## tetragonal UPdSb2 (space group P4/nmm)
DFT-HSE06 results
net magnetic moment μ: 0.00 μB per atom